Computed values

With HSE06, we obtain for ordered Cd0.75Hg0.25S0.25Te0.75 (Pm) (external pressure of 1.5 GPa) a maximum distance from S to its first-shell neighbors of 2.604 angstrom and a volumetric strain of -3.193 %. Calculations on MgGaAlSeS2Te (P1) ((001)-plane biaxial strain: +1.6%) with r2SCAN yield a maximum distance from S to its first-shell neighbors of 2.504 angstrom and a perpendicular strain ε⊥ along the (001) normal of -2.056 %.